Simulation summary

When cubic perovskite barium titanium oxide is calculated with LDA, the computed lowest direct bandgap is 1.821 eV. As measured, it has a band gap of 3.41 eV (thermal gap from high-temperature equilibrium conductivity (above 600 C), conductivity minimum vs PO2).
We ran PET-OMAD-S (machine-learned potential) on tetragonal Hg2HfSe4 (No. 82) (remark: without LO-TO splitting) and found that its ω_max(Γ) is 228 cm^-1.
When tetragonal LaYNi2O6 (No. 123) is calculated with PET-MAD-S 1.6 (machine-learned potential), the atomic volume is 10.6 Å3/atom.
When trigonal InGaNSb (No. 156) is calculated with PBE, the B0 is 63 GPa.
We ran PBEsol on trigonal ordered Cd0.5Zn0.5Te (No. 156) and found that its theoretical density is 5.798 g/cm^3, its average distance from each atom to its closest neighbor is 2.679 Å, its unit-cell parameter a is 4.421 Å, its c-axis length is 7.326 Å and its mean distance d_avg of the 4 nearest atoms from the Te site is 2.723 Å.
We ran PBE on tetragonal HfZr2N3 (No. 139) and found that its near-Fermi-level density of states (DOS, window half-width ≈ 0.4 eV) is 0.298 states/eV per atom.
When Nb2Se3Te (P3m1) is calculated with PW91 (remark: doubtful: it includes the strain energy of another functional's geometry), the E_form is -0.76 eV atom⁻¹.
When rhombohedral Mo6SbS8 (No. 148) ((0001) in-plane biaxial strain of +1.5%) is calculated with LDA, the near-Fermi-level density of states (DOS, window half-width ≈ 0.4 eV) is 0.430 states/eV per atom, the energy difference ΔE with respect to the unstrained lattice is 3.914 meV/atom and the average in-plane stress (σxx + σyy)/2 (tensile > 0) is 2.251 GPa.